According to r2SCAN meta-GGA, beta-BeCl2 has a formation energy of -1.65 eV per atom. As measured, BeCl2 (phase not stated) has a formation enthalpy of -496 kJ/mol, or -1.714 eV/atom (298 K).
According to r2SCAN+rVV10, Na2MgBr4 (Cmmm) has a formation energy of -1.75 eV per atom.
According to r2SCAN+U, RbNaUBr6 (P-31c) has a formation energy of -1.77 eV per atom.
According to r2SCAN meta-GGA, Ag2CuCdCl6 (P1) has a formation energy of -0.85 eV per atom.
At the r2SCAN meta-GGA level, Ca2N2F (C2/c) shows a formation energy of -1.76 eV per atom.
According to r2SCAN meta-GGA, Y6Zn5 (Immm) has a formation energy of -0.28 eV per atom.
According to r2SCAN+U, Fe4O3F5 (Cmcm) has a formation energy of -2.19 eV per atom.
According to r2SCAN meta-GGA, Ce3Nd4SmN8 (R-3m) has a formation energy of -1.67 eV per atom.
According to r2SCAN meta-GGA, Ca2Zn3In (Fmmm) has a formation energy of -0.36 eV per atom.
According to r2SCAN+U+rVV10, Tl2VI4Cl2 (C2/m) has a formation energy of -0.77 eV per atom.
According to r2SCAN meta-GGA, Zr4Ta3 (I4/mmm) has a formation energy of 0.14 eV per atom.
At the r2SCAN meta-GGA level, FrRu2O8 (R-3m) shows a formation energy of -0.97 eV per atom.
According to r2SCAN meta-GGA, Sc2ZrF11 (Ibam) has a formation energy of -3.81 eV per atom.
According to r2SCAN meta-GGA, NiNbON (P4/nmm) has a formation energy of -0.83 eV per atom.
According to r2SCAN+rVV10, Rb4PbBr6 (R-3c) has a formation energy of -1.75 eV per atom.
At the r2SCAN meta-GGA level, Sr3Cu3Zn2 (Cmcm) shows a formation energy of -0.10 eV per atom.